DFT results

ordered Hf₀.₅Zr₀.₅O₂ in Pc, No. 7, (Mg(Hf)–Hᵢ) defect complex, alloy with ordered site occupancies, energetically preferred defect structure taken separately for each charge | r²SCAN (remark: the pair may not be bound; not checked against measurements) | algebraically smallest eigenvalue of Pij, the elastic dipole tensor, in the -3 charge state with EF at the valence-band edge (positive if the crystal expands): -0.7 eV | P2 (principal elastic dipole components ordered P1 ≤ P2 ≤ P3, positive = expansive), q = -3, EF = E_VBM: 12.0 eV | elastic dipole tensor, max. principal value (q = -3, EF at VBM, > 0 for expansion): 15.4 eV
SiF₂ adsorbed on Si-terminated TiSi₂(111) (Strukturbericht C54) | rev-vdW-DF2 | nearest surface Ti distance from adsorbate Si: 2.47 angstrom | shortest adsorbate-surface Si-Si bond length: 2.58 angstrom | d_max(F-Si) within the adsorbate: 1.62 angstrom
a free-standing (101) film of 4 cation layers cut from polar orthorhombic (Pca21) HfO2, polar axis c, bare | r2SCAN+rVV10 (remark: not checked against measurements) | E_rel of the parent crystal (reference: bulk monoclinic P21/c): 44.8 meV per cation | vacuum level on the side the polarization points toward minus that on the opposite side: -1.14 eV
H₃O⁺-promoted acid hydrolysis of the Si–N bond at the Si(OH)₂-NH unit of the silicon nitride model ring Si(OH)₂NH(SiH₂NH)₂ in water, 3 added explicit waters, c(etchant) = 1 mol/L, along the associative path | PBE0-D3(BJ)/SMD//B3LYP-D4 (remark: this method missed its lab check; the change with temperature is unreliable; ωB97M-V's Si-N barriers are far below those from measured etch rates) | log10(k_Eyring/s⁻¹) per bond at 80 °C with 1 mol/L etchant: 4.9 | log10(k_Eyring/s⁻¹) per bond at 160 °C with 1 mol/L etchant: 4.1
W(CH3C(CH2)(CH3)N)((CH3)3CN)(N(CH3)2)2 adsorbed on W(110) | rev-vdW-DF2 | net adsorbate charge (Bader partitioning of the electron density): -1.64 e | ΔΦ upon adsorption (1 adsorbate per 1.78 nm²): -1.28 eV | highest adsorbate normal-mode frequency (harmonic approximation): 3067 1/cm
SiO₂(101) (α-cristobalite, 4.9 single silanols/nm²), band of the C-C stretch of CH bonded to two C and Ru (mixed with the bend of CH bonded to two C and Ru; the lower in wavenumber of 2 such; 2 modes per cell) at the reacting site after the step O-H* + Ru(EtCp)(dmpd) → O-Ru(EtCp)* + Hdmpd (dmpd = 2,4-dimethylpentadienyl), 1.6 nm² supercell | r2SCAN+rVV10 (remark: such values missed their lab check in r2SCAN+rVV10; the product may have lower forms) | min. harmonic freq. in the band: 1376 1/cm | position of the band's highest-lying mode in the harmonic approximation: 1390 1/cm
single Mn atom adsorbed on clean TiN(100) | rev-vdW-DF2 (remark: the same calculation in r2SCAN+rVV10 missed its lab check on metal adatoms) | Eb of the adatom relative to the free atom (negative = bound): -1.585 eV
CoSi in P2₁3, No. 198, freestanding 1.75-nm-thick (100)-oriented thin film, 32-atomic-layer slab, Co/Si termination on both sides, each cleaved 0.87 Å above the next Co/Si layer, in-plane current along the more conductive <100> direction at 300 K | r²SCAN (remark: not checked against measurements; magnetic here, unlike the bulk, perhaps spuriously; functionals differ widely on its moments) | ballistic-limit G/W: 4.41 G₀/nm | G_ballistic/A: 0.195 ×10¹⁵ S/m² | specific ballistic conductance (G/A) divided by its bulk value: 2.97 | relative conductivity σ/σ_bulk (constant-τ approximation, same τ for both): 3.79 | ratio of majority-spin to total ballistic conductance: 55 %
reaction Co(acac)* + H* → Co* + Hacac* on Al/Co-terminated CoAl(110), Hacac: acetylacetone (enol), acac: acetylacetonate | r2SCAN+rVV10//rev-vdW-DF2 (remark: the same calculation in rev-vdW-DF2 missed its lab check; the energy of spin polarization is rev-vdW-DF2's; the program warned about an electronic state; may be too high, as its change with spin is borrowed; only an estimate, as no saddle converged; the slab's lower magnetic state isn't used) | energy barrier measured from the isolated adsorbed reactants: 2.71 eV
InGaZnO₄ in P2/m, No. 10, Vac(In), Ga and Zn ordered in rows, charge -2, spin 1/2, on the In site with 6 O at a mean 2.19 Å, about Cs symmetry, nucleus: Ga with 5 O at 1.86 to 2.21 Å, 4.62 Å from the atom with the most spin, mean of 2 alike | DD-PBE0 on HSE06 geometries (remark: the isotropic part lacks core polarization) | A_iso(⁶⁹Ga): -2.70 MHz | ⁶⁹Ga anisotropic hyperfine parameter b (A∥ = a + 2b): 0.25 MHz
Ge(110) surface with each topmost Ge atom bonded to one H atom, etch step (*Ge)(*GeH)2GeH + HF(g) + H2O(g) → (*Ge)(*GeH)2GeF + H2(g) + H2O(g) (HF replacing H, with H2O as the proton's relay), 1.36 nm² supercell | HSE06-D3(BJ)//r2SCAN+rVV10 (remark: its k-points omit Γ, so the gap may be too wide) | vacuum-referenced energy of the slab's lowest unoccupied state after reaction and desorption of any volatile product: -2.89 eV
Si, Hᵢ, charge -1, C3v symmetry, local vibrational mode: the 2nd highest of 2, a bend or wag of H across its bond to Si, 2-fold degenerate | r²SCAN (remark: may depend on the cell's size and k-points) | ν_harm: 752 1/cm | ω_harm (defect H → D): 546 1/cm